Simulation summary

At the r2SCAN+rVV10//rev-vdW-DF2 level, O2 adsorbed on the MeCp-precovered Ir(211) surface (1.6 MeCp/nm²) (surface cell area 1.82 nm²) (remark: the same calculation in rev-vdW-DF2 missed its lab check on clean surfaces; an adsorbed state may be short-lived) shows an adsorption energy (negative values indicate binding) of -2.61 eV. According to RPBE//rev-vdW-DF2, N2H4 adsorbed on the MeCp-precovered Rh(211) surface (1.7 MeCp/nm²) (surface cell area 1.78 nm²) (remark: the same calculation in rev-vdW-DF2 missed its lab check on clean surfaces; the layer has a lower arrangement that the search missed) has an adsorption energy (negative values indicate binding) of -0.75 eV. According to r2SCAN+rVV10//rev-vdW-DF2, (CH3)2NNH2 on Ru(0001) at an initial Cp coverage of 1.9 nm⁻² (surface cell area 1.59 nm²) (remark: the same calculation in rev-vdW-DF2 missed its lab check on clean surfaces) has an adsorption energy (negative values indicate binding) of -1.53 eV. According to rev-vdW-DF2//r2SCAN+rVV10, hexafluorobutadiene adsorbed on hydroxylated monoclinic HfO2(001), with 7.6 bridging OH per nm² (undissociated, 0.95 molecules/nm²) (remark: not checked against measurements; at best metastable, as a reacted form is lower in r2SCAN+rVV10) has an E_ads (negative for stable adsorption) of -0.37 eV. At the r2SCAN+rVV10//rev-vdW-DF2 level, Mo((CH3)3CN)2Cl2 adsorbed on Mo(110) precovered with 24.0 B per nm² (1.75 nm² cell) (remark: the same calculation in rev-vdW-DF2 missed its lab check on clean surfaces; an adsorbed state may be short-lived; the search may have missed a lower arrangement of the layer) shows an adsorption energy (negative values indicate binding) of -3.60 eV. At the ωB97M-V//r2SCAN+rVV10 level, AlEt3 adsorbed on Si(111), with one Cl on each top Si atom (undissociated, 0.87 molecules/nm²) (remark: not checked against measurements; counts from the monomer, though the vapour can be largely dimers) shows an E_ads (negative for stable adsorption) of -0.60 eV. At the RPBE//rev-vdW-DF2 level, adsorbed MoBr3 on the Si-terminated (110) surface of Mo3Si at a preadsorbed Si coverage of 17.7 atoms nm⁻² (surface cell area 1.35 nm²) (remark: the same calculation in rev-vdW-DF2 missed its lab check on clean surfaces; the surface itself rearranges; an adsorbed state may be short-lived; the search may have missed a lower arrangement of the layer) shows an adsorption energy (negative values indicate binding) of -2.80 eV and an adsorption energy difference from the bare surface (positive if weaker) of -0.02 eV. According to optB88-vdW//rev-vdW-DF2, Al(N(CH3)2)3(ads) on RuAl(110) terminated by a mixed Al/Ru layer (remark: the same calculation in rev-vdW-DF2 missed its lab check) has an adsorption energy (negative values indicate binding) of -2.93 eV and a ΔE_form (ref. Al(s), CH4(g), NH3(g), H2(g)) of 1.70 eV. At the RPBE//rev-vdW-DF2 level, atomic I adsorbed on Si-terminated tetragonal MoSi2(112) precovered with 8.1 Cl per nm² (1.24 nm² cell) (remark: the same calculation in rev-vdW-DF2 missed its lab check on clean surfaces; the surface itself rearranges; the layer rearranges into a higher form than its reference, and a lower one may exist; the layer has a lower arrangement that the search missed; may include a further rebuilding of the surface) shows an adsorption energy (negative values indicate binding) of -0.51 eV and an adsorption energy difference from the bare surface (positive if weaker) of 1.82 eV.